First-principles data

| Compound | Space group | Case | Theory | Remark | Result |
|---|---|---|---|---|---|
| the gas-phase ion-pair formation e⁻ + ScH(NMe2)2 → Sc(NMe2)2⁺ + H⁻ + e⁻ | - | - | CCSD(T)//ωB97X-D3(BJ) | not checked against measurements | E_th (thermochemical, 0 K) 7.87 eV |
| lanthanum and tantalum co-doped Hf0.5Zr0.5O2, monoclinic P21/c polymorph, 6.25% and 6.25% of cation sites respectively | - | in-plane lattice fixed to the polar phase's (001) plane at +2% biaxial strain, most stable orientation of this phase, one Hf14Zr14La2Ta2O64 special quasirandom structure | r2SCAN meta-GGA | not checked against measurements | mean static dielectric constant at fixed strain 21.4; ε_r,⊥ (static, clamped), long axis and twofold axis in the film's plane 24.8; direction-averaged optical permittivity 4.72; lowest principal low-frequency permittivity at constant strain, electronic plus ionic 17.1; intermediate principal static κ at fixed strain 21.3; ε_max^S (static, largest principal value) 25.8 |
| Ru(0001), with a quarter layer of O in hcp hollows (2×2) | - | band of the antisymmetric deformation of CH3 bonded to Ru (2 modes per cell) at the reacting site after the step Pt(MeCp)Me3 → Pt(MeCp)Me2* + Me*, 1.0 nm² cell | r2SCAN+rVV10 | such values missed their lab check in r2SCAN+rVV10; the product may have lower forms | harmonic vibrational frequency (intensity-weighted average) 1419 cm^-1; ν̃_harm with H replaced by ²H 1031 cm^-1 |
| wurtzite CdSe (P63mc) with Br on 2.78% of the Se sites (4.9×10²⁰ cm⁻³) | - | periodic array of neutral dopants, at the undoped r2SCAN+rVV10 lattice, no spin-orbit coupling | TASK on r2SCAN geometries | not checked against measurements | folding-corrected band slope dE/dk at the Fermi surface relative to the undoped band's 0.99; band-unfolding weight on the Fermi surface 98 %; relative Br weight in the band's Fermi-surface states 1.1 %; host band weight on the substitution site before doping (at the Fermi surface) 1.3 % |
| a-In-Zn-O (cation ratio In:Zn = 1:5) | - | Zn atom (bonded to 4 O; 3.77 Å from the defect) at interstitial H (charge -1; as H on metal; nearest metals Zn at 1.7 Å, Zn at 1.7 Å, Zn at 2.1 Å, Zn at 2.6 Å and In at 3.1 Å) | LAK on r2SCAN geometries | such values missed their lab check; a learned potential made the glass; usually not the lowest form at this charge | C_Q(⁶⁷Zn) 22.8 MHz |
| the reaction Si3H8* → SiH3SiH2* + SiH3* on Si/Ti-terminated Ti5Si3(0001) | - | - | RPBE//rev-vdW-DF2 | the program warned about an electronic state; it probably has a faster way to split; no saddle, as the path falls straight to the products | proposed-path barrier height above the adsorbed initial state 0.19 eV; apparent barrier along the proposed path, referenced to the gas-phase reactant -1.28 eV |
| otherwise clean Ge(001)-2×1 | - | reaction SiCl3* → SiCl2* + Cl* (decomposition of an adsorbed fragment; the group's Cl moves to a surface Ge atom that is two bonds from its site, and its Si atom bonds to a surface Ge atom that is two bonds from its site) at the two atoms of one dimer (Ge-SiCl3 and Ge-Cl), 2.56 nm² cell | transition-state theory on RPBE//r2SCAN+rVV10 | r2SCAN+rVV10 missed its lab check on barriers; a state with two lone dangling bonds may have a lower, spin-polarized form; the saddle may be that of another motion; this method's largest rise lies between other states | base-10 logarithm of the barrier-crossing rate constant in s⁻¹ at 300 °C 3.3; base-10 logarithm of the barrier-crossing rate constant in s⁻¹ at 400 °C 4.7; base-10 logarithm of the barrier-crossing rate constant in s⁻¹ at 500 °C 5.8 |
| reaction Co(acac)2* → Co(acac)* + acac* on Si-terminated CoSi2(111) precovered with 8.1 H per nm² | - | 1.49 nm² cell, acac: acetylacetonate | harmonic transition-state theory on optB88-vdW//rev-vdW-DF2 | the same calculation in rev-vdW-DF2 missed its lab check on clean surfaces' barriers; the layer has a lower arrangement that the search missed; DFT didn't follow the whole path; may be too fast, as any rise to the separated fragments isn't counted | decadic logarithm of the forward rate coefficient in s⁻¹ at 200 °C 6.4; decadic logarithm of the forward rate coefficient in s⁻¹ at 300 °C 7.8; decadic logarithm of the forward rate coefficient in s⁻¹ at 400 °C 8.8; log10(reaction probability per collision from the gas) at 300 °C, site blocking by the layer ignored 0.0 |
| gaseous SnMeBr3 | - | name: tribromo(methyl)tin | binary-encounter-Bethe (BEB) theory on G0W0 levels//ωB97X-D3(BJ) | not checked against measurements | total ionisation cross section σ_ion for 100 eV electrons 18.1 Å²; total ionisation cross section σ_ion for 200 eV electrons 13.5 Å²; total ionisation cross section σ_ion for 500 eV electrons 7.50 Å²; total ionisation cross section σ_ion for 1000 eV electrons 4.45 Å² |
| single Au adatom on 1.5% biaxially tensile-strained Ag(111) | - | - | RPBE | not checked against measurements | adatom migration barrier for hopping in the most favourable direction 0.083 eV |
| sublimation Ga2(tBu)4(CH5N2)2(s) → Ga2(tBu)4(CH5N2)2(g) (CH5N2 has SMILES C[N-]N) | - | molecular crystal (hypothetical), prototype: Al analogue, space group: P21/c, f.u. per primitive cell: 2, disorder: approximated by an ordered model | PBE0-D4//rev-vdW-DF2 | the same calculation in rev-vdW-DF2 missed its lab check on differences between like compounds | static energy of sublimation ΔE_sub, phonons and molecular vibrations excluded 107.4 kJ/mol; latent heat of sublimation at 298 K 105.0 kJ/mol; DFT-D4 dispersion term in the electronic sublimation energy 127.8 kJ/mol |
| initially bare α-Al2O3(0001), after replacing 5.1 O per nm² by 2 Br each | - | 1.37 nm² cell | r2SCAN+rVV10 | a rebuilt layer, which a real surface needn't reach | mean Bader charge before modification of surface Al bonded to 1 Br of the added atoms 2.58 e; mean d(Al–O) of intact back bonds, pre-modification, surface Al receiving 1 added Br 1.833 Å; average length of the unbroken Al–O back bonds after surface modification, for surface Al atoms with 1 added Br attached 1.853 Å |
| Rh(CH2CHCH2)(CO)2* → Rh(CO)2* + CH2CHCH2* on Rh(100) | - | - | optB88-vdW//rev-vdW-DF2 | the same calculation in rev-vdW-DF2 missed its lab check; it probably has a faster way to split | activation energy (E_a) relative to the adsorbed reactant state 0.16 eV; transition-state energy referenced to the vapour-phase reactant -3.43 eV |
| wet-etch step in which H3PO4 and H3O⁺ in water jointly break the Si-N bond of the SiCN cluster model Si(CH3)(NH2)2-NHSiH3 | - | microsolvated by 3 additional H2O, c(preassociated etchant) = 1 mol/L, associative path | ωB97M-V/C-PCM//B3LYP-D4 | this method missed its lab check | Gibbs free energy of the product complex relative to the separated reactants at 25 °C -79.6 kJ/mol |
| carbon-bridged OSG (SiCOH) with bridging CH2:O = 1:3 (model Si32C16O48H32) | - | reaction Si-O + H2S → Si-SH + H-O of one molecule with one Si-O bond, scission of one 1.64 Å bond chosen for its low-lying transition state, with 3 O and 1 C around the attacked silicon and 2 Si subtending 135° at the leaving oxygen | PBE0-D3(BJ) on r2SCAN+rVV10 geometries | the same calculation in r2SCAN+rVV10 missed its lab check on reaction energies; the glass is a bond-switching model | energy of reaction from the separated gas molecule and glass, negative when energetically favored 0.62 eV |
| Ti-doped tetragonal Hf0.75Zr0.25O2 (P42/nmc) with 3.12% of the cation sites substituted | - | stress-free, Hf23Zr8TiO64 SQS supercell, one configuration | r2SCAN meta-GGA | not checked against measurements | direction-averaged optical permittivity 4.86 |
| MgZnO2(Pmc21):Sn_Zn 12.5%, 2.6×10²¹ cm⁻³ | - | ordered alloy, periodic dopants in charge state q = 0, undoped lattice parameters from r2SCAN, w/o SOC | r2SCAN meta-GGA | not checked against measurements; the host is distorted throughout the cell; the conduction band edge is ill-defined | E(lowest split CBM level, doped) − E_CBM(undoped) -1.655 eV; Bloch spectral weight of the lowest-lying level of the split CB edge 44 %; shift with doping of the next-to-lowest level of the split conduction band minimum (CBM) 1.088 eV; spectral weight of the second-lowest CBM-derived level 48 % |
| monoclinic ZrO2 | - | pair made of an oxygen vacancy and a gallium-for-zirconium substitution, charge +2, spin 1/2, on the O site with 3 Zr at a mean 2.09 Å, about C1 symmetry, nucleus: O with 1 Ga at 1.97 Å and 2 Zr at 2.18 to 2.68 Å, with the most spin | HSE06 hybrid DFT | - | ¹⁷O Fermi contact term -53.4 MHz; anisotropic part b of the ¹⁷O hyperfine interaction (A∥ = a_iso + 2b) -127 MHz; nuclear quadrupole coupling constant of ¹⁷O -12.8 MHz; quadrupolar asymmetry parameter η_Q 0.32; integrated spin magnetization in the atom's Voronoi volume 0.846 electrons; l = 0 projected spin population in the atom's PAW sphere 0.013 electrons |
| non-crystalline SiO2 carrying 4.1 fluorine atoms per nm² of surface | - | C atom (bonded to 2 H, C and Si) of intact adsorbed (3-aminopropyl)triethoxysilane, adsorbate coverage of 0.69 per nm² | r2SCAN ΔSCF on r2SCAN+rVV10 geometries | its lab check passed, but had no case like this; one small patch, and a learned potential made the glass; the surface is metastable, as it has a lower form | C 1s binding energy (referenced to the vacuum level of the adsorbate-free surface, calibrated to one measured line) 289.86 eV |
| BP:Ge (F-43m, [Ge] = 1.3×10²¹ cm⁻³, 3.12% of the B sublattice) | - | periodically repeated neutral dopants, lattice constants fixed at the undoped r2SCAN values, no SOC | TASK on r2SCAN geometries | not checked against measurements | Fermi energy E_F above the conduction-band minimum (CBM) 0.288 eV |
| SiO2/GaN stack with interfaces on the polar GaN faces | - | N atom (bonded to 1 Si at 1.77 Å and 3 Ga at 1.98 to 2.04 Å; bonded to the added Si; 1.4 Å into the GaN from the interface at the Ga face (0001) of GaN) at a Ga dangling bond (backed by three N) with Si in place of the Ga (charge +1; spin moment 1 μB; 0.8 Å into the GaN from the interface at the Ga face (0001) of GaN) in a stack | PBEsol ΔSCF on HSE06 geometries | atoms' shifts narrowly missed their lab check; one small model of the interface | initial-state N 1s CLS vs. the mean line of the defect-free GaN interior 0.51 eV; total N 1s BE shift minus its initial-state part (ref. mean line inside defect-free GaN) 0.07 eV |
| Ti_i in a-SiN:H ([H] = 20 at.%) | - | q = +2, midgap Fermi level, mean over the most stable site in each supercell | r2SCAN meta-GGA | not checked against measurements; the glass is a bond-switching model | E_sol (ref. bulk Ti) 0.78 eV; solution energy relative to a free titanium atom -3.86 eV |
| zinc-blende ZnSe | F-43m | Ti on Zn's site, net spin 1 μB at charge +1 and 2 μB at charge 0 | r2SCAN meta-GGA | such values missed their lab check | photoluminescence linewidth at 0 K for recombination of a conduction-band electron with the defect in charge state +1 0.18 eV; emission linewidth at 0 K for hole capture by the 0 charge state 0.18 eV |
| reaction Ni(iPr-dad)2* → Ni(iPr-dad)* + iPr-dad* on Ni/Si-terminated NiSi(111) precovered with 2.6 Si per nm² | - | 1.54 nm² cell, iPr-dad: 1,4-diisopropyl-1,4-diazabutadiene | RPBE//rev-vdW-DF2 | the saddle has no imaginary mode on a rigid slab; the surface itself rearranges; DFT didn't follow the whole path; the reactant is unbound in this method, so this means little | activation energy (E_a) relative to the adsorbed reactant state 0.70 eV |
| CoSi | P213 | randomly placed Co atoms on Si sites, 3.1 per 100 lattice sites, or 6% of the Si sites, begun with parallel moments | DFT (PBEsol) | - | typical nearest-neighbor distance d(Si–Si) 2.69 Å; typical shortest Si–Co distance for each Si atom 2.29 Å; typical nearest-neighbor distance d(Co–Co) 2.64 Å |
| CCHCO* → CHC* + CO* on Pt(111) | - | - | RPBE//rev-vdW-DF2 | not checked against measurements | reaction energy with each species adsorbed separately 0.09 eV |
| dissociation of adsorbed AlH(CH3)I into adsorbed AlHI and CH3 on Al/Cu-terminated η2-CuAl(001) (axis setting b < c < a) | - | - | rev-vdW-DF2 | this method missed its lab check | activation energy (E_a) relative to the adsorbed reactant state 0.79 eV; transition-state energy referenced to the vapour-phase reactant -1.40 eV |
| amorphous Ga2O3 | - | one Ar atom, at one cell's lowest site, centred 2.38 Å from the nearest atom of the undisturbed glass, closest contact Ar to O 2.64 Å | rev-vdW-DF2 on r2SCAN+rVV10 geometries | not checked against measurements; a learned potential made the glass | E(host + dissolved gas) − E(host) − E(free gas) 0.94 eV |
| hydrolysis of the Si–O bond of SiH3-OH in aqueous solution | - | associative route in pure H₂O, 3 explicit waters in addition to the reactants | ωB97M-V/SMD//B3LYP-D4 | this method missed its lab check; the change with temperature is unreliable | ΔG‡ at 80 °C (maximum rise in G from the reactants or any prior minimum) 103.1 kJ/mol; log₁₀(k_TST/s⁻¹) per bond (pure H₂O, 80 °C) -2.4; ΔG‡ at 160 °C (maximum rise in G from the reactants or any prior minimum) 115.9 kJ/mol; log₁₀(k_TST/s⁻¹) per bond (pure H₂O, 160 °C) -1.0 |
| Cd-substituted wurtzite ZnO (8.33% cation-site substitution) | - | (0001) film, equibiaxial strain +3%, one SQS realization (Zn44Cd4O48), single polarization domain | DFT (PBEsol) | not checked against measurements; the gap is narrow, which makes responses unsure | piezoelectric modulus e33 1.77 C/m²; piezoelectric modulus e31 -0.38 C/m²; piezoelectric modulus e15 -0.39 C/m²; clamped-film piezoelectric coefficient e31,f -1.54 C/m² |
| SiH2CH3 adsorbed on Si-terminated tetragonal MoSi2(112) precovered with 6.5 CH3 per nm² | - | lateral cell area: 1.24 nm² | rev-vdW-DF2 | the surface itself rearranges; the layer has a lower arrangement that the search missed; may include a further rebuilding of the surface | nearest surface Mo distance from adsorbate Si 2.54 Å; minimum Si(ads)-Si(surf) bond distance 2.74 Å; nearest surface Si distance from adsorbate H 1.71 Å; r(C–H) within the adsorbate 1.10 Å; r(C–Si) within the adsorbate 1.91 Å; d_max(Si-H) within the adsorbate 1.63 Å |
| initially adsorbate-free β-Si3N4(0001) surface in a rearranged configuration, carrying adsorbed Cl at 4.0/nm² | - | reaction HCl(g) → Cl(surface) + 1/2 H2(g), A = 1.50 nm² per surface cell | rev-vdW-DF2//r2SCAN+rVV10 | not checked against measurements; a rebuilt layer, which a real surface needn't reach; its edge-sharing tetrahedra may be unusually reactive | mean reaction energy between zero coverage and this coverage -1.43 eV |